Computed values

1. Mn2SiC (R-3m), double counting: fixed, bands: r2scan, kelvin: 600: r2SCAN+DMFT at 600 K with a fixed double counting magnetic ions' share of the states at the poorer edge of the gap by DMFT, taken as 0 if there is no gap or a wide band sets it 0.00 %
2. TaMoC (C2/m): PBEsol+DMFT at 600 K with a fixed double counting magnetic ions' share of the states at the poorer edge of the gap by DMFT, taken as 0 if there is no gap or a wide band sets it 0.00 %
3. SmCr2Si2 (I4/mmm), double counting: fixed, bands: r2scan, kelvin: 600: r2SCAN+DMFT at 600 K with a fixed double counting (remark: 4f levels left out) magnetic ions' share of the states at the poorer edge of the gap by DMFT, taken as 0 if there is no gap or a wide band sets it 0.00 %
4. Co2Pd3Zn4 (I4/mmm), u: 6.6, double counting: fixed, bands: r2scan, kelvin: 600: r2SCAN+DMFT at 600 K with U = 6.6 eV and a fixed double counting magnetic ions' share of the states at the poorer edge of the gap by DMFT, taken as 0 if there is no gap or a wide band sets it 0.00 %
5. Ir3V2O10 (P42/mnm), double counting: following, bands: r2scan, kelvin: 600: r2SCAN+DMFT at 600 K magnetic ions' share of the states at the poorer edge of the gap by DMFT, taken as 0 if there is no gap or a wide band sets it 0.00 %
6. V6Fe12Ga5Ge (Cmmm), double counting: fixed, bands: pbesol, kelvin: 600: PBEsol+DMFT at 600 K with a fixed double counting magnetic ions' share of the states at the poorer edge of the gap by DMFT, taken as 0 if there is no gap or a wide band sets it 0.00 %, mean lasting moment of the Fe atoms by DMFT 0.30 μB
7. rutile niobium dioxide (P42/mnm): PBEsol+DMFT at 600 K magnetic ions' share of the states at the poorer edge of the gap by DMFT, taken as 0 if there is no gap or a wide band sets it 0.00 %
8. olivine-type MgCoSiO4, double counting: following, bands: pbesol, kelvin: 600: PBEsol+DMFT at 600 K magnetic ions' share of the states at the poorer edge of the gap by DMFT, taken as 0 if there is no gap or a wide band sets it 0.00 %
9. Nb2VO3 (P4/mmm), double counting: fixed, bands: pbesol, kelvin: 600: PBEsol+DMFT at 600 K with a fixed double counting magnetic ions' share of the states at the poorer edge of the gap by DMFT, taken as 0 if there is no gap or a wide band sets it 0.00 %
10. Mn2SbAs (P-6m2), double counting: fixed, bands: r2scan, kelvin: 600: r2SCAN+DMFT at 600 K with a fixed double counting magnetic ions' share of the states at the poorer edge of the gap by DMFT, taken as 0 if there is no gap or a wide band sets it 0.00 %, mean lasting moment of the Mn atoms by DMFT 3.30 μB
11. NbVC2 (R-3m), double counting: fixed, bands: pbesol, kelvin: 600: PBEsol+DMFT at 600 K with a fixed double counting magnetic ions' share of the states at the poorer edge of the gap by DMFT, taken as 0 if there is no gap or a wide band sets it 0.00 %
12. Ba2VP4 (I-42d), double counting: fixed, bands: pbesol, kelvin: 600: PBEsol+DMFT at 600 K with a fixed double counting magnetic ions' share of the states at the poorer edge of the gap by DMFT, taken as 0 if there is no gap or a wide band sets it 0.00 %